First-principles data

| Crystal | Symmetry | Case | Theory | Remark | Result |
|---|---|---|---|---|---|
| ordered Ba0.5Ca0.5O | P4/mmm | - | PBEsol+D3(BJ) | - | calculated bandgap energy 2.00 eV |
| Zr6Al2GaC3 | C2/m | -2% biaxial strain in the (001) plane | r²SCAN | without LO-TO splitting | highest optical phonon frequency at Γ 611 cm⁻¹ |
| Zr2TiC | P-6m2 | - | DFT-LDA | doubtful: it includes the strain energy of another functional's geometry | E_form -0.43 eV per atom |
| PH2F3 | Cmcm | at 2 GPa | PBEsol+D3 | - | lowest zone-center optical phonon frequency (negative if imaginary) -29.93 cm⁻¹ |